orthorhombic OS8W3 (Cmmm, orthorhombic) was studied in vdW-DF-cx, where its lowest optical-branch frequency at the BZ center (negative for an imaginary mode) equals -456.3 1/cm.
Within PET-OMat-S (machine-learned potential), hexagonal InPd2Sr (P6_3/mmc, hexagonal) (+1% uniaxial strain along [11-20]) is found to have a lowest optical-branch frequency at the BZ center (negative for an imaginary mode) of 37.50 1/cm.
wurtzite aluminum nitride (P6_3mc, hexagonal) was studied in r²SCAN, where its lowest optical-branch frequency at the BZ center (negative for an imaginary mode) equals 249.4 1/cm, its mean κ_lat (T = 300 K) equals 334.3 W m⁻¹ K⁻¹, its phonon thermal conductivity perpendicular to the c-axis at 300 K equals 346.7 W m⁻¹ K⁻¹, its c-axis component of the lattice thermal conductivity tensor at 300 K equals 309.5 W m⁻¹ K⁻¹ and its orientation-averaged phonon thermal conductivity at 300 K for isotopically pure material equals 334.7 W m⁻¹ K⁻¹. In the lab, AlN (P63mc) shows a thermal conductivity of 180 W/(m K) (wurtzite, ceramic), a thermal conductivity of 2.5 W/(cm K) (wurtzite, single crystal, 300 K) and a thermal conductivity of 180 W/(m K) (ceramic, sintered).
21R-silicon carbide (+1.2% uniaxial strain along [1-100]) was studied in GGA-PBEsol, where its lowest optical-branch frequency at the BZ center (negative for an imaginary mode) equals 122.0 1/cm, its average high-frequency dielectric constant equals 7.194 and its mean long-wavelength refractive index equals 2.682. In the lab, unstrained SiC (moissanite, P63mc) shows a refractive index of 2.69 (single crystal). In the lab, unstrained SiC (α) shows an electronic permittivity of 6.7 (from n squared).
orthorhombic Al2As2In3P3 (Imm2, orthorhombic) was studied in HSE, where its lowest optical-branch frequency at the BZ center (negative for an imaginary mode) equals 50.26 1/cm.
Within MACE-MPA-0 (machine-learned potential), monoclinic Ag2CdGeSeTe3 (Cm, monoclinic) (-1% uniaxial strain along [100]) is found to have a lowest optical-branch frequency at the BZ center (negative for an imaginary mode) of 31.45 1/cm.
rhombohedral C7Si5Ti2 (R3m, rhombohedral) was studied in GGA-PBEsol, where its lowest optical-branch frequency at the BZ center (negative for an imaginary mode) equals 48.85 1/cm.
Within GGA-PBEsol, GeSi3 (R3m) is found to have a lowest optical-branch frequency at the BZ center (negative for an imaginary mode) of 69.23 1/cm.
Within optB88-vdW, molybdenum(VI) oxide-II is found to have a lowest optical-branch frequency at the BZ center (negative for an imaginary mode) of 97.15 1/cm.
Within PET-OMAD-S+D3(BJ) (machine-learned potential), trigonal S2Se4Sn3 (P-3m1, trigonal) (+4.5% biaxial strain in the (0001) plane) (remark: doubtful: it relaxed to a cell whose proportions differ from the given one's by over 8%) is found to have a lowest optical-branch frequency at the BZ center (negative for an imaginary mode) of 36.48 1/cm.
tetragonal Al4GaN2P3 (I-4m2, tetragonal) (-0.8% biaxial strain in the (001) plane) was studied in r²SCAN, where its lowest optical-branch frequency at the BZ center (negative for an imaginary mode) equals 96.51 1/cm.
PdAl2 (I4/mmm) was studied in optPBE-vdW, where its lowest optical-branch frequency at the BZ center (negative for an imaginary mode) equals 156.6 1/cm.